At the r2SCAN+rVV10 level, layered hexagonal (held flat) BeO with Zn on 8.33% of the cation sites (stress-free, one quasi-random Be44Zn4O48 cell) shows a mean Bader net atomic charge on beryllium of 1.76 e, a mean Bader net atomic charge on zinc of 1.31 e and a mean Bader net atomic charge on oxygen of -1.72 e.